Simulation summary

When the interface of GaAs1−xSbx (x = 0.8125) with Al0.0625Ga0.9375As0.5Sb0.5, pseudomorphic on InP(001) is calculated with HSE06 with spin–orbit coupling, the conduction-band offset (Al0.0625Ga0.9375As0.5Sb0.5 minus GaAs0.1875Sb0.8125) is -0.137 eV, the valence-band offset (GaAs0.1875Sb0.8125 minus Al0.0625Ga0.9375As0.5Sb0.5) is 0.331 eV, the calculated Eg(GaAs0.1875Sb0.8125) is 0.630 eV and the calculated Eg(Al0.0625Ga0.9375As0.5Sb0.5) is 0.824 eV.

When the Al(001)–MnP-structured PtSi(210) interface is calculated with r2SCAN+rVV10 (remark: this method failed its lab check), the work of interfacial separation per unit area is 2.33 J/m^2, the W_adh (upper limit 2 × metal surface energy) is 2.33 J/m^2 and the Young–Dupré contact angle is 19 deg.

When Fm-3m TaC(100) on Pmn21 Cu2ZnSiS4(110) is calculated with r2SCAN+rVV10 (remark: this method failed a lab check: work of separation), the interface separation energy is 0.70 J/m^2.

When CsCl-type PrCd(110) on a trigonal BaMg2P2(0001) substrate is calculated with r2SCAN+rVV10, the closest atomic contact across the interface is 2.89 angstrom and the interface dipole Δ is 0.52 eV.

When hexagonal CdS(11-20) on a M'-GdTaO4(11-1) substrate is calculated with r2SCAN+rVV10, the interface separation energy is 0.57 J/m^2, the closest atomic contact across the interface is 2.30 angstrom and the interface dipole Δ is 0.36 eV.

We ran r2SCAN+rVV10 with HSE06 band edges on monoclinic Cu2GeS3(010)/cubic InP(110) and found that its valence-band offset (Cu2GeS3 minus InP) is 0.62 eV and its conduction-band offset (Cu2GeS3 minus InP) is 0.47 eV.

When Si0.90625Sn0.09375/Si0.875Ge0.125 on Si0.75Ge0.25(001) is calculated with HSE06 with spin–orbit coupling, the conduction-band offset (Si0.875Ge0.125 minus Si0.90625Sn0.09375) is -0.030 eV, the valence-band offset (Si0.90625Sn0.09375 minus Si0.875Ge0.125) is 0.209 eV, the calculated Eg(Si0.90625Sn0.09375) is 0.818 eV and the calculated Eg(Si0.875Ge0.125) is 0.997 eV.

We ran r2SCAN with HSE06 band edges on TiSi on Si(110), with segregated S (remark: this method failed its lab check) and found that its ΦBn is 0.32 eV and its ΦBp is 0.80 eV.

We ran r2SCAN+rVV10 with HSE06 band edges on a tetragonal TaAs(001)/orthorhombic GeS(100) Schottky contact (remark: this method failed a lab check: a barrier's change between two metals on one substrate) and found that its ΦBn is 0.44 eV and its ΦBp is 1.25 eV.

We ran r2SCAN+rVV10 on the Au(001)–rutile-structured RuO2(101) interface and found that its work of interfacial separation per unit area is 1.25 J/m^2, its W_adh (upper limit 2 × metal surface energy) is 1.25 J/m^2, its Young–Dupré contact angle is 96 deg and its film–substrate separation is 1.94 angstrom.

When Ru2B3 on top of In2AsP(001) is calculated with DFT (r2SCAN), the interface energy E_int is 1.22 J/m^2.

When the NiSi2(110)/ML HfSe2 junction is calculated with r2SCAN+rVV10 with HSE06 band edges (remark: this method failed a lab check: a barrier's change between two contacts, against spectra), the ΦBn is 0.295 eV and the ΦBp is 0.841 eV.